DFT results

transition-state theory on optB88-vdW//r²SCAN+rVV10 predicts that the reaction MoCl5 → MoCl4* + Cl* at a full inhibitor layer of C6H6 (bound by C6H6 → C6H5* + ½ H2; 2.6 per nm²), less one molecule per cell, on bare molybdenum(110) (1.54 nm² supercell, gas pressure 10 Pa) (remark: not checked against measurements; no saddle was found; the products lie above the transition state; with estimated vibrations) has a log10 of the forward rate per site in s⁻¹, ignoring the reverse reaction (400 °C) of 4.1.
one-shot HSE06 on r²SCAN+rVV10 orbitals and geometries predicts that a freestanding corundum-type Al2O3 (α phase, R-3c) nanosheet with (11-20) faces and a thickness of 6 cation layers (indexed in a 4.8 × 4.8 × 13.0 Å basis, double-sided HF adsorption, 4 per side per 36 Å² cell) (remark: not checked against measurements; some molecules are loosely bound and turn easily; sensitive to the arrangement of H) has a change in ionisation energy from the bare film (from the bulk band edge, mean of both faces) of -0.78 eV.
LAK on r²SCAN geometries predicts that an O atom (bonded to 3 Ga; 3.56 Å from the defect) at an O vacancy (charge 0; the missing O was bonded to 3 In and 1 Ga; nearest metals In at 1.7 Å, In at 2.0 Å, Ga at 2.2 Å, In at 2.7 Å and Ga at 3.3 Å) in amorphous indium-gallium oxide (2:1 In:Ga) (remark: such values missed their lab check; a learned potential made the glass; includes a lasting rearrangement of the glass) has a quadrupole coupling C_Q of ¹⁷O of 5.34 MHz.
r2SCAN meta-GGA gives an In atom (bonded to 6 O; 2.62 Å from the defect) at interstitial H (charge -1; as H on metal; nearest metals Zn at 1.5 Å, In at 2.2 Å, Zn at 2.5 Å, In at 2.6 Å and Zn at 2.8 Å) in amorphous indium-zinc oxide (1:2 In:Zn) (remark: not checked against measurements; a learned potential made the glass; usually not the lowest form at this charge; includes a lasting rearrangement of the glass; without the cell's charged background, about 0.2 eV higher per unit of positive charge; with the core hole its sign may differ) an initial-state In 1s binding-energy shift (relative to its element's mean in the defect-free film) of 0.14 eV and an initial-state In 1s binding-energy shift (relative to the same atom without the defect) of 0.10 eV.
transition-state theory on r²SCAN+rVV10 (no better than guessing on published processes) predicts that the initial uptake of MoCl5 after the inhibitor ethanol (100 Pa; a layer with a one-molecule gap in each cell wherever it stays) on bare Mo(110) versus methylated amorphous SiO2 (a model of SiOCH), with 2.8 Si-CH3 and 1.4 OH per nm² (precursor pressure of 10 Pa) (remark: this method missed its lab check on sticking probabilities; first steps on ideal surfaces, not a film's selectivity; one patch of a glass that a learned potential made; the slab may have a lower form; this approach missed its lab check on selectivity; uptake on Mo(110) is rough; uptake on SiOCH is rough) has a log10 of the uptake rate on Mo(110) over that on SiOCH (250 °C) of 3.3, a log10 of the uptake rate on Mo(110) over that on SiOCH (400 °C) of 3.7 and a log10 of the uptake rate on Mo(110) over that on SiOCH (550 °C) of 3.9.
r²SCAN+rVV10 predicts that a Hf atom (in C11H13Hf; bonded to 11 C, and to Cl of the surface) of reacted HfCp2Me2 (split into C11H13ClHf (with Cl from the slab, with no bond to the surface) and CH3 (on Si)) on Si(100)-(2×1) with the dangling bond of every dimer atom saturated by one Cl (adsorbed at a surface density of 0.85 × 10¹⁴ per cm²) (remark: other products may be lower) has a shortest bond length Hf-C of 2.24 Å, a longest bond length Hf-C of 2.53 Å, a bond length Hf-Cl (to the surface) of 2.41 Å and a height above the adsorbate-free surface's top heavy atom of 3.9 Å.
optB88-vdW//r²SCAN+rVV10 gives the reaction O-H* + RuCp2 → O-Ru(C5H5)* + CpH (RuCp2 = bis(cyclopentadienyl)ruthenium) at a full inhibitor layer of bis(dimethylamino)dimethylsilane (bound by SiMe2(NMe2)2 + H* → SiC4H12N* + C2H7N; 2.1 per nm²) on a-SiO2 with an OH site density of 4.1 sites/nm² (in-plane cell area 1.45 nm²) (remark: not checked against measurements; one patch of a glass that a learned potential made; the separated products may be too high; the slab has a lower form) a reaction energy (from the separated reactants to the separated products) of 1.99 eV.
ωB97M-V/SMD//B3LYP-D4 with no outer waters gives the complexation reaction [RuF4(H2O)2] + F⁻ ⇌ [RuF5(H2O)]⁻ + H2O in aqueous solution (remark: this method missed its lab check; the method's mean absolute error on like measurements is 8.1 log units) a log10 of the binding constant at 25 °C of 16.6 and a standard Gibbs energy of reaction at 25 °C of -94.6 kJ/mol.
rev-vdW-DF2 gives HI on Al/Ni-terminated NiAl(110) (remark: this method missed its lab check on binding energies; some starts fell apart, so it may be short-lived) a harmonic free energy of adsorption at 10 Pa (200 °C) of 0.59 eV, a harmonic free energy of adsorption at 10 Pa (300 °C) of 0.80 eV and a harmonic free energy of adsorption at 10 Pa (400 °C) of 0.99 eV.
rev-vdW-DF2 predicts that the reaction SiIN(CH3)2* → SiN(CH3)2* + I* on Si-terminated C49-TiSi2(021) (axes a < c < b) (remark: not checked against measurements) has a reaction energy (each species adsorbed separately) of -0.61 eV.
PBEsol on HSE06 geometries predicts that Sb at the N position (Sb_N) in β-silicon nitride (P63/m, No. 176) (charge +1, spin 1/2, on the N site with 3 Si at a mean 1.74 Å, about Cs symmetry, nucleus: Si with 3 N at 1.72 to 1.77 Å and 1 Sb at 2.41 Å, 2.41 Å from the atom with the most spin, mean of 2 alike) (remark: this charge is never the stable one) has a net spin on the atom (in its Voronoi cell) of 0.021 electrons.
r2SCAN meta-GGA predicts that Sn at the (10-12)[1-210] symmetric tilt grain boundary of hcp Ru (0.69 nm² per solute atom) (remark: not checked against measurements) has a free-surface segregation energy from a substitutional site in bulk Ru (negative if bound) (solute at its most stable site on either fracture surface) of -2.94 eV.
ωB97M-V//ωB97X-D3(BJ) predicts that Cl⁻ formation from gaseous MoF2Cl4 by electron-induced ion-pair dissociation, leaving MoF2Cl3⁺ (remark: not checked against measurements) has a thermochemical threshold energy at 0 K of 7.13 eV.
HSE06 on r²SCAN+rVV10 geometries predicts that the Y_Hf defect at the head-to-tail 90° (011) domain wall in Pca21 HfO2 (twin by axis permutation (a,c,b), exchanging b and c, net defect charge -1, position (0, 0, 0) in the nonpolar prototype cell, A_wall = 74 Å² per defect) (remark: not checked against measurements; the periodic cell distorts the wall's potential step; uncorrected for its images' field, which can attract the wall) has a binding energy to the wall (positive if they attract) of 0.027 eV and a size of its energy difference between the two domains of 0.002 eV.
scalar-relativistic LDA predicts that a pair of neutral Mo and Te atoms in vacuum (lowest state found, head-on (180° c.m. scattering), c.m. energies) (remark: not checked against measurements) has a distance of closest approach (at 1000 eV) of 0.705 Å and a distance of closest approach (at 3000 eV) of 0.506 Å.
r²SCAN+rVV10 predicts that ZrO2:Ca (Pca2₁, 3.12% cation-site substitution, 1.56% of O sites vacant for charge balance) ((001) film, biaxial strain ε = +2%, one quasi-random cation arrangement in a Zr31CaO63 cell) has a mean Bader charge of Ca of 1.59 e, a mean Bader charge of Zr of 2.69 e and a mean Bader charge of O of -1.35 e.